crystal  case  theory  bond length from Mg to the ligand's phosphoryl O [Å]  shortest bond length from Mg to water [Å]  longest bond length from Mg to water [Å]
aqueous [Mg(HPO4)(H2O)5]  octahedral, singlet, ligand bound by 1 phosphoryl O, protonated at phosphoryl O; ligand, in any protonation state: phosphate  B3LYP-D4/C-PCM with no outer waters  2.012  2.099  2.123